{"formula": "MoWTaP3", "sg": "R3", "case": "neutral W self-interstitial, supercell of 24 atoms", "xc": "SG4", "DOS near E_F (about ±0.4 eV) [states/eV per atom]": 0.438}
{"formula": "CuAuRb2Te2", "case": "(100) slab, film thickness ~8 Å, plane indexed on the ordered lattice, K replacing the outermost Rb atoms", "xc": "HISS", "calculated lowest direct band-gap energy E_dir [eV]": 2.403}
{"formula": "AuYSi (11-20) surface", "sg": "P6_3mc", "case": "6.4 Å thin film", "xc": "r²SCAN+D3(BJ)-ATM+SOC", "remark": "doubtful", "surface energy per unit area [J/m^2]": 1.73}
{"formula": "SnPd4Sc2Mg", "sg": "R-3m", "case": "neutral Sn-site vacancy, supercell of 32 atoms", "xc": "DFT (r2SCAN)", "average outward relaxation of the first-neighbor shell around the defect [Å]": -0.025, "maximum host-atom displacement Δr_max [Å]": 0.051}
{"formula": "B5PAs3Sb", "sg": "R3m", "case": "(11-20) surface, 6.8 Å film", "xc": "DFT (r2SCAN)", "CBM depth below vacuum [eV]": 4.72}
{"formula": "Zn6S4SeTe", "sg": "Cm", "case": "neutral Zn-site vacancy (site 5 of 6), vs. pure elements, 36 atoms/cell", "xc": "MACE-MPA-0+D3(BJ) (machine-learned potential)", "E_form [eV]": 2.46}
{"formula": "yttrium orthoniobate", "sg": "P2/c", "case": "neutral Nb self-interstitial, supercell of 24 atoms", "xc": "r²SCAN+rVV10", "cell spin magnetic moment [μB]": 1, "largest local spin magnetic moment μ_spin [μB]": 0.231}
{"formula": "SrSeO4", "sg": "P21/c", "case": "(001) surface, 6.9 Å film", "xc": "mBEEF", "E_vac − E_VBM [eV]": 8.02}